compound & space group & system & functional & remark & isotropic part of the ²⁹Si hyperfine tensor [MHz] & A$_{dip}$(²⁹Si) (A∥ = A$_{iso}$ + 2A_dip) [MHz] \\
\hline
diamond cubic Si & - & divacancy (V2), charge +1, spin 1/2, about C2h symmetry, nucleus: Si with 4 Si at 2.34 to 2.38 Å, 3.86 Å from the atom with the most spin, mean of 4 alike & DD-PBE0 on HSE06 geometries & the ground state is unsure; not the lowest state that a search found; the isotropic part lacks core polarization & -17.0 & -1.83 \\
4H-SiC & - & C self-interstitial, 4H polytype, charge 0, spin 1, about Cs symmetry, nucleus: Si with 4 C at 1.85 to 1.89 Å, 5.33 Å from the atom with the most spin, mean of 4 alike & r²SCAN on HSE06 geometries & the isotropic part lacks core polarization & -15.7 & -0.97 \\
alpha-quartz SiO2 & P3221 & C on Si's site next to Mg on Si's site, charge -1, spin 1/2, about C1 symmetry, nucleus: Si with 4 O at 1.56 to 1.65 Å, 4.66 Å from the atom with the most spin & DD-PBE0 on HSE06 geometries & the isotropic part lacks core polarization & -0.72 & -0.21 \\